First-principles data

| compound | case | method | remark | result |
|---|---|---|---|---|
| V_O plus 2 N replacing 2 neighboring O, near the a-ZrO2/a-Al2O3 heterointerface | 0.1 Å from interface 1 on the amorphous Al2O3 side | TASK | one site in one model; the defect moves or rebonds away from this site; includes a wider rearrangement of the stack; the same calculation in HSE06 missed its lab check | Fermi level above the amorphous ZrO2 VBM at which charge states 0 and -2 have equal formation energy 3.99 eV |
| oxygen vacancy near the a-ZrO2/a-SiO2 interface | 0.3 Å from interface 1 on the amorphous ZrO2 side | HISS | one site in one model; a metastable level in HSE06; a lower structure may be missing; the same calculation in HSE06 missed its lab check | Fermi level above the amorphous ZrO2 VBM at which charge states +2 and +1 have equal formation energy 4.64 eV |